slab model of the tetragonal HfO2 (001) surface (P42/nmc, free-standing, 6 cation layers), Miller indices refer to a 3.6 × 3.6 × 5.2 Å cell, 1 O per 25 Å² cell on each surface replaced by 2 Cl each by r2SCAN+rVV10 (remark: not checked against measurements; the film left that phase as it relaxed, and what it became depends on the search) → mean bond length of Cl bound to 1 cation (at the face with the lower vacuum level) 2.38 Å, mean Bader charge of Cl bound to 1 cation (at the face with the lower vacuum level) -0.64 e, average M–Cl_2c bond length at the lower-vacuum-level surface 2.59 Å, average net charge from Bader partitioning for chlorine bonded to 2 cations at the surface with the lower vacuum energy level -0.66 e, average M–O_3c bond length at the lower-vacuum-level surface 2.11 Å, average net charge from Bader partitioning for oxygen bonded to 3 cations at the surface with the lower vacuum energy level -1.27 e